Simulation summary

NiPt₇ [Fm-3m] was studied in DFT (r2SCAN), where its volume equals 15 Å³/atom.

RbLaTi₂O₆ [Pm-3m] was studied in r2SCAN+rVV10, where its formation energy equals -3.4 eV/atom.

Within hybrid DFT (HSE06), KMgH₂(BH₄) [Cmcm] is found to have a theoretical least direct gap of 4.70 eV.

Hf6Rh7As3Te4 [R3] was studied in DFT (r2SCAN), where its formation energy equals -0.9 eV/atom.

Within r2SCAN+rVV10, Ag2ThF6 [P-62m] is found to have a density of 7.41 g/cm³, an energy above competing phases of 4 meV/atom and a cohesive energy of 4.99 eV/atom.

MgVN₂ [P2/c] was studied in DFT (r2SCAN), where its largest atomic moment equals 0.71 μB, its magnetisation equals 0.00 T and its lead of parallel spins over the best other order equals -29 meV per magnetic atom.

a NaSrCaSiO₄F(100) slab [P2₁/c] was studied in DFT (r2SCAN), where its surface energy equals 0.8 J/m2.

Mg3CdTe4 [I-42m] was studied in DD-r2SCANH with spin-orbit coupling, where its excess of the least direct gap over the band gap by DD-r2SCANH equals 0.00 eV.

Within DFT (r2SCAN), a TiW₂Au(001) slab [P4₂/mmc] (remark: on (001), next to Ti) is found to have a barrier to splitting adsorbed H2O in r2SCAN of 0.35 eV and a transition-state energy for splitting H2O in r2SCAN of -0.74 eV.

CsSrCaLaMg₈Al₈N₁₆ [I-4] was studied in DFT (r2SCAN), where its net magnetic moment equals 0.0 μB/atom.

Within DFT (r2SCAN), Co₂SeS₃ [Pm] is found to have a volume of 15 Å³/atom.

Within DFT (r2SCAN), Mg₂Sn₇As₂Te₈ [R-3m] is found to have a density of 5.71 g/cm³, an energy above competing phases of 114 meV/atom, a cohesive energy of 2.92 eV/atom and a states at Fermi level of 0.58 per eV per atom.

Within hybrid DFT (HSE06), Ba₅PS₃ [P2/m] is found to have a theoretical band gap of 0.2 eV.

half-Heusler ZrPtSn was studied in DFT (r2SCAN), where its bulk modulus equals 146 GPa.

Within HSEsol, SrCa₃O₄ [Pm-3m] is found to have a net magnetic moment of 0.0 μB/atom.

Within DFT (r2SCAN), TaVN [P4/nmm] is found to have a volume of 12 Å³/atom.